Computed values

formula	system	functional	remark	result
a free-standing (010) film of 8 cation layers cut from polar orthorhombic (Pca21) HfO2	polar axis c, bare	r²SCAN+rVV10	not checked against measurements; the k-mesh can miss a band edge	ionisation energy (mean of both faces) 7.44 eV; electron affinity (mean of both faces) 3.13 eV; calculated band gap (counting any surface states) 4.31 eV
freestanding (001)-oriented ZrO2 thin film 6 cation layers thick, cut from the ferroelectric orthorhombic Pca2_1 phase	polar axis c, with 1 NH3 taken up on each face per 27 Å² cell, faces named by its polarization as cut	r²SCAN+rVV10	not checked against measurements; the film left that phase as it relaxed, and what it became depends on the search; sensitive to the arrangement of H; the k-mesh can miss a band edge	ionisation energy (polarization's positive face) 5.48 eV; ionisation energy (polarization's negative face) 5.48 eV; electron affinity (polarization's positive face) 1.58 eV; electron affinity (polarization's negative face) 1.58 eV; calculated band gap (counting any surface states) 3.90 eV
unsupported 8-cation-layer Hf0.5Zr0.5O2 (110) slab cleaved from the monoclinic P21/c phase	Hf and Zr in alternate planes, with 3 H2O taken up on each face per 38 Å² cell	one-shot HSE06 on r²SCAN+rVV10 orbitals and geometries	not checked against measurements; sensitive to the arrangement of H; the k-mesh can miss a band edge	ionisation energy (face with the higher vacuum level) 6.99 eV; ionisation energy (face with the lower vacuum level) 6.88 eV; electron affinity (face with the higher vacuum level) 1.30 eV; electron affinity (face with the lower vacuum level) 1.19 eV; calculated band gap (counting any surface states) 5.69 eV